DFT results

| Compound | Space group | System | Theory | Remark | DOS near E_F (about ±0.4 eV) [states/eV per atom] |
|---|---|---|---|---|---|
| NbMoAl₁₀ | No. 148 | uniaxially strained by -3% along [0001] | DFT (r2SCAN) | - | 0.186 |
| Al₄Hf₃C₆ | No. 166 | (0001)-plane biaxial strain: +0.75% | DFT-PBEsol | doubtful: the k-mesh, or the interpolation on it, may be too coarse | 0.143 |
| TiMoN2 | P-6m2 | P-6m2 order with 6% unlike pairs | DFT (LDA) | - | 0.473 |
| RuCoNi₂Ge₄ | No. 6 | (001)-plane biaxial strain: +1.5% | optB86b-vdW | - | 0.445 |